Calculations on tantalum replacing vanadium (Ta_V) in YV4Fe8 [I4/mmm, No. 139] (sublattice concentration 1/8) with DFT-PBEsol (remark: doubtful) yield a lattice constant a of 8.344 Å, a lattice constant c of 4.657 Å, a mean distance from the doped site to its 14 nearest neighbours of 2.711 Å and a change in volume per atom of 1.421 %.
With DFT-r2SCAN, we obtain for TiCoAl [P63/mmc] a lattice constant a of 4.171 Å, a lattice constant c of 10.71 Å, a density of 5.506 g/cm³, a mean distance to the nearest neighbour of 2.511 Å and a shortest distance between two atoms of 2.437 Å.
With DFT-r2SCAN, we obtain for titanium replacing silicon (Ti_Si) in chalcopyrite zinc silicon diphosphide [I-42d, No. 122] (sublattice concentration 1/10) a lattice constant a of 5.386 Å, a lattice constant c of 10.55 Å, a mean distance from the doped site to its 4 nearest neighbours of 2.371 Å and a change in volume per atom of 1.109 %.
Calculations on tin replacing indium (Sn_In) (next to 4 Sb) in In2Al2AsSb3 [Pm, No. 6] (sublattice concentration 1/8) with DFT-r2SCAN yield a lattice constant a of 7.176 Å, a lattice constant b of 4.410 Å, a lattice constant c of 7.714 Å, a mean distance from the doped site to its 4 nearest neighbours of 2.832 Å and a change in volume per atom of 0.783 %.
With DFT-r2SCAN, we obtain for Pb5SSe2Te2 [Fmm2, No. 42] a lattice constant a of 6.289 Å, a lattice constant b of 6.305 Å and a lattice constant c of 31.88 Å.
Calculations on Al substituting for Rh in CaRhN [P42/mmc] (1 in 8) with DFT-r2SCAN yield a lattice constant a of 3.750 Å, a lattice constant c of 6.791 Å, a mean distance from the doped site to its 2 nearest neighbours of 1.782 Å and a change in volume per atom of -1.672 %.
Calculations on Re2S3Se [P-1] with rev-vdW-DF2 yield a lattice constant a of 6.441 Å, a lattice constant b of 6.454 Å, a lattice constant c of 6.596 Å, a density of 7.926 g/cm³, a mean distance to the nearest neighbour of 2.391 Å and a mean spacing of the layers of 6.154 Å.
With DFT-r2SCAN, we obtain for Zr2BiO2 [I4/mmm, No. 139] a lattice constant a of 3.763 Å, a lattice constant c of 11.51 Å, a density of 8.630 g/cm³, a mean distance to the nearest neighbour of 2.391 Å and a shortest distance between two atoms of 2.192 Å.